DFT results

Task: estimate the r2SCAN+rVV10 result for TiTc(110) deposited on InAs(110), fit 3 (remark: this method failed a lab check: work of separation).
Answer: work of separation 2.44 J/m²

Task: estimate the r2SCAN+rVV10 result for ErAs(100) deposited on TiN(100), fit 2.
Answer: work of separation 1.12 J/m², shortest distance across 2.57 Å and contact potential 1.35 eV

Task: estimate the r2SCAN+rVV10 result for rhombohedral Ga2O3(01-12) deposited on LiBr(110).
Answer: work of separation 0.737 J/m², shortest distance across 1.85 Å and interface dipole -0.0185 eV

Q: What does r2SCAN+rVV10 give for TiAl(101) deposited on β-W(110)?
A: The work of separation is 4.86 J/m², the shortest distance across is 2.57 Å and the contact potential is 0.263 eV.

Task: estimate the r2SCAN+rVV10 result for Ti2AlC(0001) deposited on MoO3(100) (remark: this method failed a lab check: work of separation).
Answer: work of separation 4.98 J/m²

Task: estimate the r2SCAN+rVV10 result for ScAlO3(100) deposited on tetragonal HfO2(100), fit 2.
Answer: work of separation 2.27 J/m², shortest distance across 1.99 Å and interface dipole -0.0492 eV

Q: What does r2SCAN+rVV10 give for WB(001) deposited on AuZn(100)?
A: The work of separation is 3.13 J/m², the shortest distance across is 2.37 Å and the contact potential is 0.812 eV.

Task: estimate the r2SCAN+rVV10 result for P42/mnm TiO2(100) on P42/mnm SnO2(110), fit 2.
Answer: work of separation 1.41 J/m², shortest distance across 1.77 Å and interface dipole -0.00497 eV

Q: What does r2SCAN+rVV10 give for Pm-3m TmTl(100) on Pnma Sr2Si(001), fit 2 (remark: this method failed a lab check: work of separation)?
A: The work of separation is 1.35 J/m².

Task: estimate the r2SCAN+rVV10 result for I4/mcm Zr2Si(001) on Fm-3m TaN(100).
Answer: work of separation 3.07 J/m², shortest distance across 2.26 Å and contact potential 0.993 eV

Task: estimate the r2SCAN+rVV10 result for Im-3m Nb(110) on Cmc21 Si2N2O(110) (remark: this method failed a lab check: work of separation).
Answer: work of separation 2.68 J/m²

Q: What does r2SCAN+rVV10 give for Cu(110) deposited on AlSb(110) (remark: this method failed a lab check: work of separation)?
A: The work of separation is 2.20 J/m².

Task: estimate the r2SCAN+rVV10 result for Pm-3m TiRu(100) on I41/amd ZrSiO4(110) (remark: this method failed a lab check: work of separation).
Answer: work of separation 2.19 J/m²

Q: What does r2SCAN+rVV10 give for Li3P(0001) deposited on cubic ZnS(110)?
A: The work of separation is 0.663 J/m², the shortest distance across is 2.24 Å and the interface dipole is -1.89 eV.

Q: What does r2SCAN+rVV10 give for Cu(111) deposited on KCl(100) (remark: this method failed a lab check: work of separation)?
A: The work of separation is 0.379 J/m².

Q: What does r2SCAN+rVV10 give for Fm-3m NaI(100) on Pm-3m SrTiO3(100)?
A: The work of separation is 0.407 J/m², the shortest distance across is 2.50 Å and the interface dipole is 0.743 eV.

Q: What does r2SCAN+rVV10 give for Im-3m V(110) on P4/nmm Ba2OTe(001), fit 2 (remark: this method failed a lab check: work of separation)?
A: The work of separation is 0.882 J/m².

Q: What does r2SCAN+rVV10 give for Li(100) deposited on SrPd5(10-10), fit 2?
A: The work of separation is 2.92 J/m², the shortest distance across is 2.33 Å and the contact potential is -2.25 eV.

Q: What does r2SCAN+rVV10 give for SiC2N4(100) deposited on Ag3PS4(100)?
A: The work of separation is 1.19 J/m², the shortest distance across is 2.17 Å and the interface dipole is 1.37 eV.

Task: estimate the r2SCAN+rVV10 result for KI(100) deposited on cubic C(100).
Answer: work of separation 0.363 J/m², shortest distance across 3.32 Å and interface dipole -0.622 eV

Task: estimate the r2SCAN+rVV10 result for ZnP2(001) deposited on GaGeTe(0001).
Answer: work of separation 0.275 J/m², shortest distance across 3.12 Å and interface dipole 0.337 eV

Q: What does r2SCAN+rVV10 give for V2AlC(10-10) deposited on PtSb(10-10)?
A: The work of separation is 1.34 J/m², the shortest distance across is 2.56 Å and the contact potential is -0.252 eV.

Task: estimate the r2SCAN+rVV10 result for Na(110) deposited on TiGa3(101), fit 4.
Answer: work of separation 1.30 J/m², shortest distance across 2.85 Å and contact potential -1.56 eV

Task: estimate the r2SCAN+rVV10 result for Ni2Si(001) deposited on Ca4Bi2O(001) (remark: this method failed a lab check: work of separation).
Answer: work of separation 1.60 J/m²